Simulation summary

ordered Sn0.125Si0.875 (No. 215), +1% isotropic strain within the (001) plane
functional: AM05
lowest optical phonon at the zone centre (negative if imaginary): 94.48 cm⁻¹

Zr2Fe (No. 140), +0.5% axial strain in the [100] direction
functional: DFT (PBEsol)
lowest optical phonon at the zone centre (negative if imaginary): 71.46 cm⁻¹

NbAl5 (No. 182)
functional: PET-OMAD-S (machine-learned potential)
lowest optical phonon at the zone centre (negative if imaginary): 150.8 cm⁻¹

NbP (niobium monophosphide) (No. 109), -3% isotropic strain within the (110) plane
functional: SevenNet-0 (machine-learned potential)
lowest optical phonon at the zone centre (negative if imaginary): 134.2 cm⁻¹